Simulation summary

- FePtPd2Ni4 (space group P4mm), Ir substituting for Pt, 1 in 4: DFT (PBEsol) substitution energy E<sub>sub</sub> 0.65 eV
- HfTi<sub>5</sub>N<sub>6</sub>(100) surface (space group C2/m), 9.0 Å thick film: DFT (PBE) electron work function 2.84 eV
- MnRuP2 (space group Pmc21), (010) surface, 18.3 Å film: DFT (PBE) density of states within about 0.2 eV of the Fermi energy 0.597 states/eV per atom, spin polarisation in the vicinity of the Fermi level -21.81 %, highest spin moment of any atom 1.131 μB
- ScBiSb2Te6, neutral Te vacancy (site 4 of 6) in a sheet, 20-atom cell: hybrid DFT (HSE06) (remark: doubtful) valence band maximum below the vacuum level 4.77 eV
- SrMg<sub>2</sub>N<sub>2</sub>(11-20) surface (space group P-3m1), 7.3 Å thick film: WC (remark: doubtful: it includes the strain energy of another functional's geometry) surface energy σ 1.38 J/m^2
- Mg<sub>3</sub>Zn<sub>5</sub>O<sub>8</sub> (space group P3m1), aluminum on the magnesium site (site 1 of 3), on 1 of 9 sublattice sites: vdW-DF-cx (remark: doubtful: it includes the strain energy of another functional's geometry) substitution energy E<sub>sub</sub> 0.08 eV
- CoB(001) surface (space group Pnma), 5.8 Å thick film: DFT (PBEsol) electron work function 5.18 eV
- L12 Fe<sub>3</sub>Ga(111) surface, 6.2 Å thick film: DFT (PBEsol) density of states within about 0.2 eV of the Fermi energy 1.183 states/eV per atom, spin polarisation in the vicinity of the Fermi level -42.10 %, highest spin moment of any atom 2.356 μB